Simulation summary

Formula & Symmetry & System & lab value & Theory & Remark & Result \\
\hline
Co4NiSi10 & Immm & - & - & GFN1-xTB (tight binding) & without LO-TO splitting & highest-frequency Γ mode without LO–TO splitting 385 cm^-1 \\
GaAlB2N4 & Amm2 & uniaxial strain ∥ [100]: +2%, transverse dimensions constant & - & LDA & - & hole conductivity effective mass (directional harmonic mean) 0.654 m_e \\
Na3As-type Na3Sb & - & biaxial ε∥ = -1.2%, (11-20) plane & - & SevenNet-l3i5 (machine-learned potential) & without LO-TO splitting & highest-frequency Γ mode without LO–TO splitting 191 cm^-1 \\
PbSnSeTe & P4/mmm & -2% biaxial strain in the (001) plane & - & PBEsol & - & lattice constant a 4.316 angstrom; c 6.209 angstrom; volumetric mass density 7.643 g/cm3; ⟨dNN⟩ 3.052 angstrom; min. Sn–1NN distance 3.052 angstrom; largest Sn–ligand distance in the first coordination shell 3.105 angstrom \\
MgZn2O3 & P3m1 & - & - & PBEsol & - & ΘD (elastic) 437.9 K \\
Ge2BiGaS5 & P3m1 & - & - & LDA & - & computed minimum direct energy gap 0.508 eV \\
Cd2HgS3 & P3m1 & biaxial ε∥ = +2%, (0001) plane & - & PBE & - & cell volume per atom 27.0 Å³/atom \\
NiAs-type FeS & P6_3/mmc & at the lattice parameters of FeSe & - & PBEsol & - & net magnetization 1.29 μB/atom \\
CaHgC2O6 & R-3 & - & - & SevenNet-0 (machine-learned potential) & - & cell volume per atom 12.8 Å³/atom \\
HFeSe2 & Pnnm & biaxial ε∥ = +3%, (100) plane & - & MACE-MPA-0 (machine-learned potential) & - & energy relative to the unstrained structure 9.385 meV per atom; average in-plane stress (σxx + σyy)/2 (tensile > 0) 3.240 GPa \\
LuTaSe4 & P-4m2 & - & - & revPBE & - & cell volume per atom 24.7 Å³/atom \\
WS2 & - & two-dimensional (2D) nanosheet & - & Stillinger-Weber (force field) & - & mean in-plane stiffness (2D Young's modulus) 123.1 N/m \\
CaPd2Ge2 & I4/mmm & - & - & LDA & - & cell volume per atom 18.0 Å³/atom \\
ZnBC & P-6m2 & - & - & PBE & doubtful & mean Fermi speed 10.11 10⁵ m/s \\
CoNiSi4 & R-3m & - & - & PBEsol & - & cell volume per atom 12.6 Å³/atom \\
TeMoO6 & Cmmm & - & - & PBE & - & formation energy from the elements -1.29 eV atom⁻¹ \\
NaYAsBr & R3m & biaxial ε∥ = +1%, (0001) plane & - & LDA & - & cell volume per atom 25.6 Å³/atom \\
Mg3Cd2O5 & I4/mmm & +1.2% biaxial strain in the (100) plane & - & LAK & - & computed electronic band gap 1.70 eV \\
LiVF5 & C2/c & FM state & - & PBEsol & doubtful & cell volume per atom 12.6 Å³/atom \\
Pb3SnSeTe3 & P4/mmm & - & - & GFN1-xTB (tight binding) & - & GH 47.02 GPa; VRH Young's modulus 121.6 GPa; elastic stiffness c11 165.8 GPa; elastic stiffness c12 146.2 GPa; elastic stiffness c13 -13.93 GPa; elastic stiffness c33 314.1 GPa \\
Ag2YTe2F & Cmmm & - & - & PBE & - & cell volume per atom 26.6 Å³/atom \\
Mo2SSe2Te & P2_1/m & biaxial ε∥ = +1.2%, (001) plane & - & r2SCAN+D3(BJ) & - & largest Te–ligand distance in the first coordination shell 2.726 angstrom; lattice strain Δd/d0 of the (001) planes -0.801 % \\
Ga6PAs5 & P3m1 & - & - & HSE06@PBE & - & computed electronic band gap 1.06 eV \\
SrTiO3 & P4mm & - & SrTiO3 (Pm-3m): formation enthalpy = -1672.4 kJ/mol (298 K) & MACE-MPA-0 (machine-learned potential) & - & formation energy from the elements -3.30 eV atom⁻¹ \\